ωB97M-V//ωB97X-D3(BJ) run on gas-phase dissociation PGMEA⁻ (in loosely held pieces) → CH3OCH2CH(CH3)OCO + CH3⁻, parent molecule: 1-methoxy-2-propyl acetate (remark: not checked against measurements; the ion is at best metastable) finished: dissociation energy at 0 K = 3.80 eV
PBEsol ΔSCF on r2SCAN geometries run on alpha-quartz SiO2 in P3221, P on Si's site next to Sn on Si's site, charge +1, atom: O with 1 P at 1.52 Å and 1 Sn at 1.98 Å, 1.5 Å from the defect (remark: such values missed their lab check) finished: O 1s XPS chemical shift relative to the defect-free host = 1.75 eV
transition-state theory on optB88-vdW//r2SCAN+rVV10 run on non-crystalline Si3N4 with 4.3 surface NH2 and 4.3 surface NH per square nanometer, dicarbonyl(methylcyclopentadienyl)(nitrosyl)molybdenum adsorbed on a full inhibitor layer of acetylacetone (enol) (bound by Hacac + NH2* → C5H7O2* + NH3; 3.4 per nm²), 1.16 nm² cell (remark: not checked against measurements; one patch of a glass that a learned potential made; the slab has a lower form; with estimated vibrations) finished: Arrhenius activation energy of molecular desorption at 250 °C = 0.71 eV, log10[k_des,mol (s⁻¹)] at 150 °C = 9.5, log10[k_des,mol (s⁻¹)] at 250 °C = 11.1, log10[k_des,mol (s⁻¹)] at 350 °C = 12.2
r2SCAN+rVV10 run on HfO2 (amorphous), reaction Hf-O + CH3OH → Hf-OCH3 + H-O of one molecule with one Hf-O bond, at one 2.17 Å bond picked as typical, with the attacked Hf bonded to 7 O, and the leaving O to 4 Hf at angles of 101°, 106° and 130° to the bond, before the molecule comes (remark: a learned potential made the glass) finished: net charge on the attacked Hf by Bader partitioning = 2.66 e, Bader effective charge of the departing O atom = -1.31 e
LC-ωPBE-D3(BJ)/SMD//B3LYP-D4 run on the aqueous cleavage of the Si-O bond of Si(OH)3-OZr(OH)3 (a cluster model of a silicate of Zr) by HF with H3O⁺, 3 further explicit waters, etchant at 1 mol/L, its parts already together, associative path (remark: this method missed its lab check; includes the metal's uptake of water; the metal may hold too few waters; forms with a further bridge, which can be much lower, were left out) finished: Gibbs free energy of the product complex relative to the separated reactants at 25 °C = -61.5 kJ mol⁻¹
HSE06 ΔSCF on r2SCAN+rVV10 geometries run on amorphous Al2O3 with 7.2 OH per nm², Hf atom (in C12H33HfN4; bonded to 4 N, and to O of the surface) of reacted Hf(NEtMe)4 (turned into C12H33HfN4 (with H from the slab, on O)), coverage 0.45 per nm² (remark: its lab check passed, but had no case like this; one small patch, and a learned potential made the glass; the surface is metastable, as it has a lower form; its calibration, in a metal, may not carry over; other products may be lower; less sure for a transition metal in a compound) finished: Hf 4f7/2 binding energy (referenced to the vacuum level of the adsorbate-free surface, calibrated to one measured line) = 20.77 eV
r²SCAN run on amorphous InGaZnO4, In atom (neighbours O at 2.08, 2.10, 2.14, 2.17 and 2.20 Å; nearest metal Ga at 3.04 Å; 5.9 Å from the defect) at an O vacancy holding one H (charge 0; as H on metal; the missing O was bonded to 1 In, 1 Ga and 1 Zn; nearest metals Ga at 1.8 Å, In at 2.0 Å, Zn at 2.5 Å, Zn at 2.8 Å and Ga at 3.6 Å) (remark: a learned potential made the glass; it may ionize in a larger cell; this form is never the stable one in HSE06) finished: s contribution to the local spin moment in the PAW sphere = 0.004 electrons, p-electron spin moment of the atom within its PAW sphere = 0.001 electrons, d component of the site-projected spin magnetisation (PAW sphere) = 0.000 electrons
rev-vdW-DF2 run on bilayer of H-MoSTe (S-Mo-Te from the bottom) on MoSe2 in AbA BcB stacking, sites lettered from the bottom, anions in capitals, strained to a common lattice (remark: not checked against measurements) finished: theoretical band gap = 0.4 eV